Simulation summary

formula; symmetry; case; theory; remark; result
GaBC; No. 187; -; LDA; -; "density of states N(E) averaged over approximately EF ± 0.2 eV 0.269 states/eV per atom; average vF 7.398 10⁵ m/s"
GaSc4N5; No. 166; -; PBE; -; average volume per atom 11 A^3/atom
InScB2S6; R-3; -; PBEsol; -; formation energy -0.8 eV atom⁻¹
W5Nb2; No. 12; -; PBE; -; density of states N(E) averaged over approximately EF ± 0.2 eV 0.423 states/eV per atom
anti-Ruddlesden–Popper Ca4As2O; -; -1% uniaxial deformation along [001]; MACE-MPA-0 (machine-learned potential); -; average volume per atom 23 A^3/atom
ReNbS2Se2; No. 156; -; LDA; -; average volume per atom 18 A^3/atom
ZnCd2S2Se; No. 44; (010)-plane biaxial strain: -0.8%; PBEsol; -; average volume per atom 24 A^3/atom
Si5Ge3Sn2; No. 160; at 0.5 GPa; PBEsol; -; average volume per atom 23 A^3/atom
BiNaO2; No. 194; -; SevenNet-l3i5 (machine-learned potential); -; formation energy -1.1 eV atom⁻¹
ScIn3N4; No. 7; in the unit cell of In3AlN4; PBE; doubtful; reciprocal of the direction-averaged inverse hole effective mass 0.474 m_e
TiNbC2; P4/mmm; -; SevenNet-0 (machine-learned potential); -; incompressibility 280 GPa
Cd6SSe2Te3; No. 8; (001)-plane biaxial strain: -2.25%; PBE; -; average volume per atom 32 A^3/atom
Ga5AlAsSb5; Cm; -; PBEsol; doubtful: it includes the strain energy of another functional's geometry; formation energy -0.1 eV atom⁻¹
Cu2CN2; No. 139; -; PBEsol; -; lowest ω_opt(Γ) (< 0 if imaginary) 51.67 cm⁻¹
MnCs2O2; No. 72; -; PBE+U; -; "cell parameter a 7.919 angstrom; lattice parameter b 11.25 angstrom; c-axis lattice parameter 5.597 angstrom"
CaMoO3; Cmcm; -1.5% biaxial strain in the (001) plane; PBEsol; -; "largest Ca–ligand distance in the first coordination shell 2.517 angstrom; out-of-plane strain ε⊥ for the (001) orientation 0.645 %"
WMgSr2O6; No. 87; (001)-plane biaxial strain: -3%; PBE; -; ε(0) 20
Sn2S3Se; Ima2; +1% biaxial strain in the (001) plane; r2SCAN; -; calculated band-gap energy 1.0 eV
vacancy-ordered double perovskite PtK2Br6; -; at 2 GPa; LDA; -; electron effective mass 0.30 m_e
B2 RuAl; Pm-3m; -2.4% biaxial strain in the (001) plane; MACE-MPA-0 (machine-learned potential); -; lowest ω_opt(Γ) (< 0 if imaginary) 304.7 cm⁻¹
TaScO4; No. 65; -; PBE; -; formation energy -3.1 eV atom⁻¹
Ti2ZrBa3Se9; No. 99; (100)-plane biaxial strain: -2.4%; PBEsol; -; "c-axis lattice parameter 14.86 angstrom; density ρ 5.724 g/cm³; mean distance to the closest neighbouring atom 2.664 angstrom; shortest bond length from Zr to its first coordination sphere 2.497 angstrom; largest Zr–ligand distance in the first coordination shell 2.667 angstrom; out-of-plane strain ε⊥ for the (100) orientation 2.057 %"
SrPbHf2O6; P4/mmm; -; vdW-DF-cx; -; average volume per atom 14 A^3/atom
L12 FePt3; -; -; PBEsol; "not the ground state; without LO-TO splitting"; highest phonon wavenumber at q = 0 (without LO–TO splitting) 194 cm⁻¹